DFT (PBEsol) predicts that Ti-site Co at an ⟨a⟩ edge dislocation of the prismatic slip system in Ti [P63/mmc] (1/3⟨11-20⟩(1-100) slip system, line direction ξ = [0001], 1 defect per 9.2 Å of line length) has a dNN(Co) at the dislocation core of 2.31 Å, a Löwdin atomic charge of Co at the dislocation core of 0.19 e, a distance of the lowest-energy site from the dislocation core centre of 1.3 Å and an excess Voronoi cell volume at its preferred segregation site in the solute-free core of -4.4 %.
HISS predicts that an O vacancy near the interface of Hf0.5Zr0.5O2/SiO2 on Si(001) (2.3 Å into the amorphous SiO2 from interface 3, the second interface of SiO2 with Hf0.5Zr0.5O2, at a site bonded to 2 Si) (remark: one site in one model; one charge is only metastable; not converged with the cell's size; the same calculation in HSE06 missed its lab check) has a (+1/0) charge transition level above the Si VBM of -0.79 eV.
LC-ωPBE-D3(BJ)/SMD//B3LYP-D4 predicts that the aqueous-phase hydrolysis of the Si-C linkage by H3O⁺ in the SiF3-CH3 cluster representing a low-κ organosilicate dielectric (microsolvated by 3 extra waters, 1 mol/L etchant, associative route) (remark: this method missed its lab check; in ωB97M-V/SMD it lies below a neighboring minimum, so is no barrier from that side; probably too high, as the hydronium must stay beside the bond) has a Gibbs free energy change from the isolated reactants to transition state 3 (silicon–oxygen bond scission) at 25 °C of 99.9 kJ mol⁻¹.
r2SCAN+rVV10 gives Y-doped polar orthorhombic HfO2 (Pca2₁) with Y on 6.25% of cation sites and charge-compensating vacancies on 1.56% of O sites ((001) layer biaxially strained by -3%, one Hf30Y2O63 quasirandom cell, no configurational averaging) (remark: not checked against measurements) an a lattice parameter of 5.087 Å, a cell length b of 4.883 Å and a c-axis lattice constant of 5.179 Å.